Simulation summary

| compound | space group | case | theory | remark | surface energy γ [J m-2] |
|---|---|---|---|---|---|
| Sn3Pt2MgSr2 | Cm, monoclinic | (010) slab, 4.4 Å film | PET-OMat-S (machine-learned potential) | - | 0.7 |
| TiV2NiSi2 | R-3m | (11-20) surface, 7.4 Å film | DFT-PBEsol | - | 1.5 |
| Mo8W2Nb | C2/m, monoclinic | (001) slab, 11.9 Å film | WC | doubtful: it includes the strain energy of another functional's geometry | 3.7 |
| NiNbAs | Pnma, orthorhombic | (001) slab, 7.2 Å film | SevenNet-l3i5 (machine-learned potential) | - | 1.5 |
| AuAgS2 | C2/m, monoclinic | (010) slab, 5.4 Å film | r²SCAN+SOC | doubtful: it includes the strain energy of another functional's geometry | 1.1 |
| AlTa4Ge | I422, tetragonal | (100) slab, 6.2 Å film | PET-OMAD-S (machine-learned potential) | - | 2.8 |
| ordered Ga0.2Al0.8As0.2Sb0.8 | R3m, rhombohedral | (11-20) slab, 4.3 Å film | DFT-r2SCAN | - | 0.5 |
| Sc3AsSe2 | C2/m, monoclinic | (010) slab, 5.7 Å film | PET-MAD-S 1.6 (machine-learned potential) | - | 1.3 |
| SrMgHfPt2 | I-4m2 | (100) surface, 6.5 Å film | r²SCAN+SOC | doubtful: it includes the strain energy of another functional's geometry | 1.2 |
| TaW2MoN4 | P-6m2 | (11-20) surface, 7.1 Å film | vdW-DF2 | doubtful: it includes the strain energy of another functional's geometry | 2.0 |
| Ni5Mn | P-62m, hexagonal | (10-10) slab, 7.4 Å film | DFT-PBEsol | - | 2.8 |
| CuPd6Fe2 | Fmmm, orthorhombic | (001) slab, 11.6 Å film | EAM (force field) | - | 1.7 |